According to SevenNet-0 (machine-learned potential), orthorhombic ZnGeN2 (space group Pna2_1) (+2.4% (010) biaxial strain, out-of-plane dimension fixed) has an energy relative to the unstrained cell of 15.38 meV/atom and a mean in-plane stress, positive in tension of 8.329 GPa.
According to LDA (VWN), Al2AsSb (space group P3m1) (remark: doubtful: the gap is so narrow that the bands may be inverted) has an electron effective mass of 0.09 m_e.
According to PBE+D3(BJ), Ag2BrI (space group C2/m) has a computed smallest direct gap of 0.851 eV.
According to DFT-r2SCAN, ScGa2In3N6 (space group C2/m) (uniaxial [001] strain of +2%) has a volume of 11.5 Å³/atom.
According to DFT-PBE, HfMo3N4 (space group P2/m) (-3% biaxial strain in the (001) plane) has a computed band gap of 0.00 eV.
According to DFT (LDA), CdSnO2 (space group P4/nmm) has a computed band gap of 1.04 eV.
According to MS2, B3 BeSe (uniaxial [110] strain of -2%) has an energy relative to the unstrained cell of 3.392 meV/atom and a uniaxial stress, positive in tension of -3.148 GPa.
According to MACE-MPA-0 (machine-learned potential), Ag6BiSbO8 (space group P2) has a volume of 15.2 Å³/atom.
At the DFT-PBEsol level, AuLi (space group Pm-3m) (in the PdLi lattice) shows a density of states within about 0.2 eV of the Fermi level of 0.269 states/eV per atom.
According to DFT-PBE, PbSnSTe (space group R3m) (0.5 GPa) has a lowest optical phonon at the zone centre (negative if imaginary) of 17.55 cm⁻¹.
According to DFT-PBEsol, L12 Ni3Au has a density of states within about 0.2 eV of the Fermi level of 1.689 states/eV per atom, a mean Fermi velocity of 2.211 10⁵ m/s, a spin polarisation near the Fermi level of -78.71 % and a largest spin moment on one atom of 0.564 μB.
According to DFT-PBEsol, Ga2AlBP4 (space group Pm) has a mean distance from the P site to its first shell of neighbours of 2.231 Å.